{"formula": "monoclinic Mn₃CoFe₂", "sg": "No. 10", "xc": "DFT-LDA", "remark": "not the ground state; doubtful", "E_f [eV per atom]": -0.07}
{"formula": "CrB-type calcium monosilicide", "case": "-3% uniaxial strain along [100]", "xc": "BEEF-vdW", "calculated E_gap [eV]": 0.00}
{"formula": "tetragonal NiVBaAs₂", "sg": "No. 119", "case": "on the lattice of BaVNiP2", "xc": "DFT (PBEsol)", "remark": "without LO-TO splitting", "highest-frequency Γ mode without LO–TO splitting [cm^-1]": 346}
{"formula": "Li5BrI4", "sg": "I4/mmm", "xc": "DFT (PBEsol)", "modulus of rigidity (Hill average) [GPa]": 15.08, "modulus of elasticity (Hill average) [GPa]": 37.12, "C11 [GPa]": 43.99, "C12 [GPa]": 12.27, "C13 [GPa]": 13.26}
{"formula": "tetragonal YLiSe₂", "sg": "No. 123", "xc": "PET-OMat-S (machine-learned potential)", "E_f [eV per atom]": -1.63}
{"formula": "hexagonal RhHfP", "sg": "No. 189", "xc": "revTPSS", "E_f [eV per atom]": -1.25}
{"formula": "trigonal HfW₂O₈ (hafnium tungstate)", "sg": "No. 164", "xc": "SevenNet-l3i5+D3(BJ) (machine-learned potential)", "atomic volume [Å3/atom]": 16.6}
{"formula": "cubic SnPt₄Zr", "sg": "No. 216", "xc": "DFT (PBEsol)", "calculated E_gap [eV]": 0.00}